DFT results

formula & space group & case & method & remark & result & measured \\
\hline
GaB$_{3}$As$_{3}$Sb & P3m1, #156 & - & HSE06 & - & computed smallest direct gap 0.962 eV & - \\
HgCu$_{2}$GeS$_{2}$Se$_{2}$ & C2, #5 & - & HSE06 & - & formation energy -0.39 eV per atom & - \\
magnesium zinc mercury sulfide Mg$_{3}$Zn$_{2}$HgS$_{6}$ & P3m1, #156 & - & PBEsol & - & formation energy -1.00 eV per atom & - \\
intermetallic TaNi$_{5}$ & P$\bar{6}$2m, #189 & - & EAM (force field) & - & volume 11.6 Å³ per atom & - \\
Li$_{2}$SiS$_{3}$ & Imm2, #44 & - & r²SCAN & - & computed smallest direct gap 2.002 eV & - \\
barium calcium lanthanum oxide BaCaLa$_{2}$O$_{5}$ & Immm, #71 & - & vdW-DF-cx & doubtful & hole mass (harmonic mean over directions) 0.964 m_e & - \\
wolframite-type indium orthovanadate & - & biaxial ε$_{∥}$ = -3%, (001) plane & r²SCAN & - & energy relative to the unstrained cell 18.91 meV/atom; mean in-plane stress, positive in tension -9.548 GPa & - \\
cesium potassium actinium telluride CsK$_{2}$Ac$_{3}$Te$_{6}$ & C2/m, #12 & - & HSE06 & - & formation energy -1.71 eV per atom & - \\
intermetallic Mo$_{2}$Ni & I4/mcm, #140 & - & vdW-DF & - & density of states within about 0.2 eV of the Fermi level 1.120 states/eV per atom & - \\
intermetallic NbW$_{3}$ & P4/mmm, #123 & - & HSE06 & doubtful: it includes the strain energy of another functional's geometry & formation energy -0.07 eV per atom & - \\
BeO & F-43m & +1.5% biaxial strain in the (001) plane & HSE06+BSE & - & binding energy of the lowest direct exciton 0.618 eV; energy of the lowest bright exciton 8.532 eV; refractive index at 589 nm with excitons 1.827 & unstrained BeO (P63mc): refractive index 1.73; unstrained BeO (wurtzite, P63mc): exciton binding energy 175 meV \\
TlK$_{2}$PO$_{4}$ & I$\bar{4}$2m, #121 & - & HSEsol & - & volume 17.4 Å³ per atom & - \\
dibarium germanate (Ba$_{2}$GeO$_{4}$) & I4/mmm, #139 & [001] axis strained uniaxially by +2% & rigid-ion Morse (force field) & without LO-TO splitting & highest zone-center phonon 673 cm⁻¹ & - \\
HgCsBrCl$_{2}$ & P2$_{1}$/m, #11 & - & PET-MAD-S 1.6 (machine-learned potential) & - & elastic Debye temperature 97.03 K & - \\
zirconium titanium platinum oxide ZrTi$_{2}$PtO & I4/mcm, #140 & - & LDA & doubtful: it includes the strain energy of another functional's geometry & formation energy -1.73 eV per atom & - \\
Ti3C2Ga & P63/mmc & - & HSE06 & - & computed band gap 0.00 eV & - \\
In$_{3}$As$_{2}$Sb & Cmc2$_{1}$, #36 & - & PET-OMAD-S (machine-learned potential) & - & bulk modulus 48 GPa & - \\
CaH4O2Br2 & C2/m & - & vdW-DF-cx & - & volume 18.4 Å³ per atom & - \\
silver tetrathiotungstate (Ag$_{2}$WS$_{4}$) & I$\bar{4}$2m, #121 & - & RPA@r2SCAN & - & formation energy -0.36 eV per atom & - \\
rubidium bismuth selenide RbBiSe$_{2}$ & R$\bar{3}$m, #166 & - & r²SCAN & - & volume 32.3 Å³ per atom & - \\
caesium nitrate (CsNO$_{3}$) & R3m, #160 & - & SevenNet-0 (machine-learned potential) & - & shear modulus (Hill average) 6.11 GPa; Young's modulus (Hill average) 16.23 GPa; elastic constant C11 26.15 GPa; elastic constant C12 12.46 GPa; elastic constant C13 12.17 GPa; elastic constant C33 18.14 GPa & - \\
Ti$_{3}$S$_{2}$Te$_{4}$ & P3m1, #156 & at p = 2 GPa & r2SCAN+rVV10 & - & change in volume -5.409 % & - \\
Zn$_{8}$SeTe$_{7}$ & P3m1, #156 & biaxial ε$_{∥}$ = -2%, (10$\bar{1}$0) plane & PBEsol & without LO-TO splitting & highest zone-center phonon 231 cm⁻¹ & - \\
PdGeSe$_{4}$ & P2/m, #10 & - & MS-PBEl & doubtful: it includes the strain energy of another functional's geometry & formation energy -0.21 eV per atom & - \\
SnHgCu$_{2}$S$_{2}$Se$_{2}$ & C2, #5 & - & HISS & - & electron effective mass 0.12 electron masses & - \\
monoclinic nitrogen(IV) oxide & - & at p = 2 GPa & optB88-vdW & - & computed band gap 2.49 eV & - \\
LuSc2InN & P4/mmm & - & r²SCAN & - & phonon-limited resistivity at 300 K 22.8 μΩ cm & - \\
PtSnZrS$_{4}$Se$_{2}$ & Cm, #8 & - & HSE06 & - & computed band gap 1.24 eV & - \\
L21 Fe$_{2}$TiGe & - & cell parameters taken from TiFe$_{2}$Si & PBEsol & - & lowest optical phonon at the zone centre (negative if imaginary) 269.2 cm⁻¹ & - \\
γ-molybdenum monocarbide & - & biaxial ε$_{∥}$ = +2%, (0001) plane & LDA & without LO-TO splitting & highest zone-center phonon 600 cm⁻¹ & - \\
YClBr$_{2}$ & C2/m, #12 & biaxial ε$_{∥}$ = +2.25%, (001) plane & HSE06+D3 & - & lattice constant a 7.317 Å; lattice constant b 12.32 Å; lattice constant c 6.907 Å; density 3.223 g/cm³; mean distance to the nearest neighbour 2.729 Å; shortest distance from Y to its first shell of neighbours 2.650 Å & - \\
Rb4SSe & P4/mmm & - & HSE03+SOC & - & volume 41.5 Å³ per atom & - \\